Relaxed structures from a DFT study of the reaction AlCl3* → AlCl2* + Cl* on Al/Rh-terminated RhAl(110) precovered with 3.0 CH2CHCH2 per nm²

They can include metastable forms and reference structures, such as a clean host or a free molecule. Learned potentials proposed many of the starting structures, and made any amorphous part.

A slab (Al32C9H15Rh32), relaxed in rev-vdW-DF2 with the first 32 atoms held:
88
Lattice="10.3569 0 0 -3.4523 9.7646 0 0 0 22.5" pbc="T T F"
Rh 0.863 1.221 6
Al 3.452 1.221 6
Rh 6.042 1.221 6
Al 8.631 1.221 6
Al 0 3.662 6
Rh 2.589 3.662 6
Al 5.178 3.662 6
Rh 7.768 3.662 6
Rh -0.863 6.103 6
Al 1.726 6.103 6
Rh 4.315 6.103 6
Al 6.905 6.103 6
Al -1.726 8.544 6
Rh 0.863 8.544 6
Al 3.452 8.544 6
Rh 6.042 8.544 6
Al 0 0 8.114
Rh 2.589 0 8.114
Al 5.178 0 8.114
Rh 7.768 0 8.114
Rh -0.863 2.441 8.114
Al 1.726 2.441 8.114
Rh 4.315 2.441 8.114
Al 6.905 2.441 8.114
Al -1.726 4.882 8.114
Rh 0.863 4.882 8.114
Al 3.452 4.882 8.114
Rh 6.042 4.882 8.114
Rh -2.589 7.324 8.114
Al 0 7.324 8.114
Rh 2.589 7.324 8.114
Al 5.179 7.324 8.114
Rh 0.856 1.227 10.197
Rh 6.009 1.241 10.204
Rh 2.593 3.662 10.204
Rh 7.778 3.652 10.198
Rh -0.869 6.112 10.203
Rh 4.349 6.085 10.184
Al 3.451 8.538 10.238
Rh 6.07 8.517 10.198
Rh 0.842 8.563 10.186
Al 3.465 1.22 10.283
Al 8.628 1.208 10.253
Al 0 3.658 10.266
Al 5.176 3.656 10.267
Al 1.741 6.118 10.253
Al 6.907 6.108 10.285
Al -1.727 8.537 10.265
Rh 4.309 9.73 12.24
Al 10.301 0.015 12.296
Al 1.783 2.39 12.297
Al 6.96 2.369 12.309
Al 3.412 4.95 12.315
Al 8.594 4.908 12.283
Al 0.093 7.275 12.325
Rh 2.617 7.339 12.252
Rh -0.837 2.448 12.432
Rh 4.333 2.468 12.444
Rh 0.844 4.832 12.366
Rh 6.038 4.823 12.371
Rh -2.553 7.339 12.448
Al 5.174 7.313 12.442
Rh -0.889 9.72 12.366
Al 1.74 9.736 12.431
C 0.161 3.095 14.505
C 5.307 3.103 14.542
C 0.489 4.518 14.499
C 5.778 4.481 14.514
C -1.578 7.973 14.525
C -1.113 9.354 14.506
C 9.208 2.568 14.625
C 3.945 2.727 14.615
C 7.42 7.584 14.619
H 0.993 2.407 14.713
H 6.051 2.327 14.77
H -0.818 7.212 14.751
H 1.613 0.295 14.932
H 8.415 3.263 14.92
H 3.225 3.517 14.856
H -0.334 5.142 14.877
H 5.053 5.206 14.908
H 6.685 8.359 14.865
H 9.077 1.553 15.003
H 3.698 1.75 15.028
H 6.761 4.612 14.98
H 1.425 4.773 15.009
H 7.186 6.604 15.032
H -0.121 9.479 14.956
